Computed values

DFT-PBEsol run on stannite copper zinc germanium sulfide, point defect W_Ge, 1/4 substitution (remark: doubtful: the moment doesn't fit the electron count, so bands are partly filled on this k-mesh) finished: calculated HOMO-LUMO gap = 0.000 eV
MACE-MPA-0 (machine-learned potential) run on Li3PSO3 [Cm, #8] finished: formation energy = -2.06 eV per atom
DFT-PBEsol run on V2CoNi2Si4 [P3m1, #156], (11-20) slab, 7.5 Å thick layer finished: workfunction = 4.52 eV
TPSSh run on Cs2K2ZnSb2 [R-3m, #166] finished: calculated band gap = 1.63 eV
DFT-r2SCAN run on Mg2Nb2O7 [P-1, #2], neutral point defect Nb_i, supercell size: 44 atoms finished: total spin magnetic moment of the cell = 1 μB, maximum site-projected spin moment = 0.466 μB
DFT-r2SCAN run on Y8PSe4S3 [R-3m, #166], neutral point defect Vac_Y (next to 3 S and 3 Se), supercell size: 32 atoms finished: average displacement of first-nearest-neighbor atoms away from the defect site = 0.027 angstrom, max. displacement of host atoms = 0.132 angstrom
DFT (LDA) run on RuCoGaGe [F-43m, #216], (110) slab, 10.4 Å thick layer finished: electronic density of states near the Fermi level (within about 0.2 eV) = 0.516 states/eV per atom
DFT-r2SCAN run on WPdNi6 [P4/mmm], In substituting for Pd, 1 in 4 finished: substitutional energy = -0.61 eV
HSE06+D3(BJ) run on SrTl2O2 [R-3m, #166], point defect In_Tl, 1/14 substitution finished: substitutional energy = -0.15 eV
DFT-PBEsol run on Sr5Al5Sn [P-6m2], neutral B interstitial, 44-atom cell finished: electronic density of states near the Fermi level (within about 0.4 eV) = 0.386 states/eV per atom
DFT-PBEsol run on Fe3Co2Ni [P3m1, #156] (remark: not the ground state) finished: a-axis length = 2.442 angstrom, lattice parameter c = 12.03 angstrom, ρ = 9.198 g/cc, ⟨d_NN⟩ = 2.430 angstrom, minimum nearest-neighbour distance = 2.419 angstrom
AM05 run on CoGaGe, thin film exposing the (110) face, around 10 Å in thickness, indices relative to the ordered structure's axes finished: workfunction = 4.44 eV